First-principles data

N vacancy near the interface of Si3N4 on the polar faces of GaN, 1.2 Å into amorphous Si3N4 from interface 1 (Ga face, (0001), of GaN)
functional: HSE
remark: one site in one model; shallow levels aren't counted
stable defect charge at EF − EV = 0, with EV that of GaN: 3 e
q (EF at GaN CBM): -1 e

an O vacancy with added 2 H near the interface of SiO2 on the polar faces of GaN, 2.5 Å into the amorphous SiO2 from interface 1, the Ga face, (0001), of GaN against SiO2
functional: HSE
remark: one site in one model; shallow levels aren't counted; the passivant doesn't stay bonded at the defect; the defect moves or rebonds away from this site
stable defect charge at EF − EV = 0, with EV that of GaN: 4 e
q (EF at GaN CBM): 0.00 e

an N dangling bond (backed by three Ga) with added F near the interface of HfO2 on GaN(0001), 1.2 Å into the GaN from interface 2, the N face, (000-1), of GaN against HfO2
functional: TASK
remark: one site in one model; shallow levels aren't counted; a lower structure may be missing; the passivant doesn't stay bonded at the defect; the defect moves or rebonds away from this site; its depth differs with its charge
stable defect charge at EF − EV = 0, with EV that of GaN: -1 e
q (EF at GaN CBM): -2 e

fluorine on the nitrogen site near the Al2O3/GaN(0001) interface, 0.4 Å from the Al2O3/Ga-face GaN(0001) interface (interface 1), on the GaN side
functional: HSE
remark: one site in one model; shallow levels aren't counted; includes a wider rearrangement of the stack
stable defect charge at EF − EV = 0, with EV that of GaN: 2 e
q (EF at GaN CBM): 0.00 e

gallium vacancy near the heterointerface of pseudomorphic Al0.25Ga0.75N grown on GaN(0001), 6.1 Å deep in Al0.25Ga0.75N, from interface 2 (N-polar (000-1) GaN against Al0.25Ga0.75N), 4-fold N coordinated
functional: TASK
remark: one site in one model; shallow levels aren't counted
stable defect charge at EF − EV = 0, with EV that of GaN: 0.00 e
q (EF at GaN CBM): -3 e

nitrogen on the oxygen site near the Al2SiO5/GaN(0001) interface, a-Al2SiO5 on Ga-face GaN(0001), interface 1, 0.8 Å into the a-Al2SiO5, 2 Al + 1 Ga neighbours
functional: HISS
remark: one site in one model; shallow levels aren't counted
stable defect charge at EF − EV = 0, with EV that of GaN: 3 e
q (EF at GaN CBM): -1 e

N vacancy in the interfacial region of pseudomorphic Al0.5Ga0.5N on GaN(0001), distance 4.1 Å into the Al0.5Ga0.5N from interface 2, N-face GaN(000-1) against Al0.5Ga0.5N, site coordinated by 2 Al + 2 Ga
functional: TASK
remark: one site in one model; shallow levels aren't counted
stable defect charge at EF − EV = 0, with EV that of GaN: 1 e
q (EF at GaN CBM): -1 e